DFT results

Crystal  Space group  Method  Calculated band gap [eV]
ZnSnTeO6  Pbcn, #60  hybrid DFT (HSE06)  2.2